Computed values

Q: What does BEEF-vdW give for the (110) surface plane of NiZnAl4 (space group I41/amd, #141) (4.1-Å-thick slab)?
A: The work function is 4.5 eV.

Task: estimate the DFT-r2SCAN result for the (0001) surface plane of MnPt2Ni9 (space group P-3m1, #164) (12.4-Å-thick slab).
Answer: work function 4.9 eV

Q: What does DFT-PBEsol give for the (0001) surface plane of Ti6Sn2O (space group P-3m1, #164) (4.7-Å-thick slab)?
A: The work function is 4.4 eV.

Task: estimate the DFT-r2SCAN result for a film, in (111) orientation, of Cr2Pt6B (thickness ≈ 14 Å, indices referred to the ordered cell, Mo substituted for the outermost Cr).
Answer: work function 5.5 eV

Task: estimate the HSEsol+SOC result for the (100) surface plane of Pb3S2Se (space group Immm, #71) (6.3-Å-thick slab) (remark: doubtful).
Answer: work function 4.7 eV

Q: What does r2SCAN+SOC give for the (11-20) surface plane of La5NS4 (space group R-3m, #166) (6.0-Å-thick slab)?
A: The work function is 2.2 eV.

Q: What does HSEsol give for the (110) surface plane of MnFe2CoNi2 (space group P4mm, #99) (6.9-Å-thick slab)?
A: The work function is 4.4 eV.

Q: What does DFT-r2SCAN give for neutral Ti_Zr (site 2 of 2) in a sheet of Zr2TiPdTe8 (36-atom supercell)?
A: The work function is 4.9 eV.

Task: estimate the DFT-PBEsol result for the (11-20) surface plane of LaAu2ZnGa2 (space group P-3m1, #164) (6.6-Å-thick slab).
Answer: work function 4.1 eV

Task: estimate the DFT-r2SCAN result for the (100) surface plane of Ca2Au2Al (space group C2/c, #15) (19.7-Å-thick slab).
Answer: work function 2.7 eV

Q: What does DFT-PBEsol give for the (010) surface plane of VNiGe (space group Pnma, #62) (3.6-Å-thick slab)?
A: The work function is 4.5 eV.

Q: What does DFT-HSE06 give for the (11-20) surface plane of Zr4Sb2AsP (space group P-3m1, #164) (7.7-Å-thick slab)?
A: The work function is 4.0 eV.

Q: What does DFT-r2SCAN give for the (101) surface plane of Y2ScCu3 (space group P4/mmm, #123) (9.6-Å-thick slab)?
A: The work function is 3.5 eV.

Q: What does r2SCAN+SOC give for the (100) surface plane of alpha-tungsten monoboride (6.2-Å-thick slab)?
A: The work function is 4.6 eV.

Task: estimate the HSEsol result for the (10-10) surface plane of Sc3RuGa2Al3 (space group P-62m, #189) (5.7-Å-thick slab).
Answer: work function 3.4 eV

Task: estimate the TM result for the (100) surface plane of BaPdP (space group I41md, #109) (6.6-Å-thick slab).
Answer: work function 3.2 eV

Task: estimate the DFT-r2SCAN result for the (100) surface plane of MgAuZn2 (space group I-4m2, #119) (8.1-Å-thick slab) (remark: doubtful).
Answer: work function 4.1 eV

Task: estimate the MS-PBEl result for the (100) surface plane of AgPSe (space group Pnma, #62) (6.1-Å-thick slab).
Answer: work function 4.4 eV

Task: estimate the DFT-PBEsol result for the (11-20) surface plane of V2ZnN (space group R-3m, #166) (5.7-Å-thick slab).
Answer: work function 3.8 eV

Q: What does DFT-r2SCAN give for the (11-20) surface plane of HgP2 (space group Cm, #8) (8.3-Å-thick slab) (remark: doubtful)?
A: The work function is 4.8 eV.

Task: estimate the DFT (LDA) result for the (100) surface plane of Hf2Ni2Zn3 (space group C2/m, #12) (4.1-Å-thick slab).
Answer: work function 3.7 eV

Q: What does MS-PBEl give for the (100) surface plane of LaIr2GaGe (space group P4/nmm, #129) (12.6-Å-thick slab)?
A: The work function is 3.7 eV.

Task: estimate the DFT-r2SCAN result for the (11-20) surface plane of SrGeF (space group R-3m, #166) (6.1-Å-thick slab) (remark: doubtful).
Answer: work function 2.9 eV

Q: What does DFT-r2SCAN give for the (010) surface plane of HfCoSi (space group Pnma, #62) (7.6-Å-thick slab)?
A: The work function is 4.4 eV.